Compound; Space group; Case; Functional; Remark; Result
N_O in amorphous In-Ga-Zn-O (In:Ga:Zn = 2:1:3); -; -; r2SCAN meta-GGA; "a learned potential made the glass; not checked against measurements, and a related check on crystals missed; the sites that gave a value needn't be typical"; "intersite standard deviation of the energy change on filling the oxygen vacancy (per ½N2 consumed, vacant site charge 0, filled site charge -1, εF at the CBM) 0.45 eV; intersite standard deviation of the energy change on filling the oxygen vacancy (per ½N2 consumed, vacant site charge +2, filled site charge -1, εF at the CBM) 0.63 eV"
gas-phase dissociation i-C3F7I⁻ → CF3CFICF2⁻ (as loosely held pieces) + F; -; parent molecule: heptafluoro-2-iodopropane; ωB97M-V//ωB97X-D3(BJ); not checked against measurements; reaction energy for dissociation at 0 K 3.39 eV
diamond cubic silicon; Fd-3m, #227; substitutional C impurity neighboring a Co interstitial defect, charge 0, spin 1/2, about C2v symmetry, nucleus: Si with 4 Si at 2.35 to 2.40 Å and 1 Co at 2.50 Å, 2.5 Å from the atom with the most spin; HSE06 hybrid DFT; the isotropic part lacks core polarization; "²⁹Si isotropic hyperfine coupling constant -3.72 MHz; b(²⁹Si) (A∥ = a + 2b) 1.41 MHz"
gas-phase dissociation GaMe(SiMe3)⁺ → Ga(SiMe3) + CH3⁺; -; -; ωB97M-V//ωB97X-D3(BJ); not checked against measurements; reaction energy for dissociation at 0 K 6.12 eV
zinc-blende indium phosphide; -; vacant In site, total magnetic moment 1 μB for q = -2 and 0 μB for q = -3; DD-r2SCAN; "the carrier changes its orbital on the way; such barriers missed their lab check, and real ones can be far lower"; "height of the crossing point above the initial-state minimum in the configuration coordinate diagram, electron capture at q = -2 0.00 eV; non-radiative electron-capture barrier by Marcus theory, starting from charge state -2 0.02 eV; Marcus-theory energy barrier to hole capture, initial charge -3 0.31 eV"
non-crystalline InGaZnO4; -; "Zn atom (bonded to 4 O; 2.86 Å from the defect) at interstitial H (charge -1; as a hydroxyl; nearest metals In at 2.5 Å, In at 2.5 Å, In at 2.6 Å, Zn at 2.9 Å and Ga at 3.1 Å)"; r2SCAN meta-GGA; "not checked against measurements; a learned potential made the glass; metals trap two of the electrons, and in HSE06 such forms are almost never as stable as charge +1; includes a lasting rearrangement of the glass; without the cell's charged background, about 0.2 eV higher per unit of positive charge; with the core hole its sign may differ"; "initial-state Zn 1s core-level binding energy shift relative to the Zn average in the defect-free film 0.35 eV; ΔEB(Zn 1s, initial state) with respect to the same site in the defect-free cell 0.08 eV"
reaction Rh(hfac)* + O* → Rh(CF3C(O)CC(CF3)O)* + OH* on Rh(111); -; hfac: hexafluoroacetylacetonate; harmonic transition-state theory on r2SCAN+rVV10//rev-vdW-DF2; "the same calculation in rev-vdW-DF2 missed its lab check on barriers; the slab's lower magnetic state isn't used"; "log10(kf/s⁻¹) at 200 °C, per site at unit coverages -4.6; log10(kf/s⁻¹) at 300 °C, per site at unit coverages -1.6; log10(kf/s⁻¹) at 400 °C, per site at unit coverages 0.6; log10 of the reverse rate constant in s⁻¹ at 300 °C, per site at unit coverages -1.1"
beta-silicon nitride; -; Sb-on-N substitution, 3-coordinate N site, mean N–Si bond length 1.74 Å, spin-only moments 0 μB (charge 0) and 1 μB (charge -1); r2SCAN + one-dimensional multiphonon theory with HSE06 coupling; "it has rearranged away from the named sites; one charge is never the lowest (negative U); the carrier changes its orbital on the way; from an extrapolated curve; near or past the s-wave limit, so it only shows fast capture; such values missed their lab check badly, and real capture can be far faster"; electron capture cross-section σn at 300 K via direct multiphonon emission, defect charge q = 0 before capture 5.1e-15 cm²